{"compound": "TaAu5", "space_group": "Amm2", "system": "Zr substituting for Ta, 1 in 6", "method": "HSE06", "substitution energy [eV]": -1.50}
{"compound": "TaMo3Se6Te2", "space_group": "P3m1, trigonal", "system": "Sb replacing Mo (site 2 of 3), 1 in 9", "method": "PBEsol", "remark": "doubtful: it includes the strain energy of another functional's geometry", "substitution energy [eV]": 3.42}
{"compound": "ordered Cd0.5Zn0.5I2", "space_group": "P-4m2, tetragonal", "system": "Br replacing I (next to 2 Cd), 1 in 16", "method": "LDA", "remark": "doubtful: it includes the strain energy of another functional's geometry", "substitution energy [eV]": -0.25}
{"compound": "Ba2Pt3AuGa4", "space_group": "P-4m2", "system": "Al substituting for Pt (4-fold site), 1 in 12", "method": "r2SCAN", "remark": "doubtful", "substitution energy [eV]": 0.95}
{"compound": "D03 Cu3Al", "system": "Ga replacing Al, 1 in 8", "method": "r2SCAN+SOC", "substitution energy [eV]": 0.40}
{"compound": "CuAuF5", "space_group": "C2/c, monoclinic", "system": "O replacing F (next to 1 Au), 1 in 20", "method": "r2SCAN+rVV10", "remark": "doubtful: it includes the strain energy of another functional's geometry", "substitution energy [eV]": 2.56}
{"compound": "KCl3", "space_group": "P-1, triclinic", "system": "I replacing Cl (4-fold site), 1 in 24", "method": "LDA", "remark": "doubtful: it includes the strain energy of another functional's geometry", "substitution energy [eV]": -0.30}
{"compound": "Cs2PdS2", "space_group": "Immm, orthorhombic", "system": "Cl replacing S, 1 in 14", "method": "r2SCAN", "substitution energy [eV]": -0.15}
{"compound": "Ta3RuSe8", "space_group": "Cm, monoclinic", "system": "As replacing Se (site 2 of 4), 1 in 16", "method": "r2SCAN+rVV10", "substitution energy [eV]": 1.64}
{"compound": "Ge3Sb2SeTe5", "space_group": "P1, triclinic", "system": "Al replacing Ge (site 2 of 3), 1 in 9", "method": "r2SCAN+rVV10", "substitution energy [eV]": -0.45}
{"compound": "Pt3Ni3Ge2Si4", "space_group": "Pmm2", "system": "Al substituting for Si (site 3 of 4), 1 in 16", "method": "BEEF-vdW", "remark": "doubtful: it includes the strain energy of another functional's geometry", "substitution energy [eV]": -0.73}
{"compound": "B11 TiAg", "space_group": "P4/nmm, tetragonal", "system": "vanadium replacing Ti, 1 in 16", "method": "r2SCAN+SOC", "remark": "doubtful: it includes the strain energy of another functional's geometry", "substitution energy [eV]": 0.73}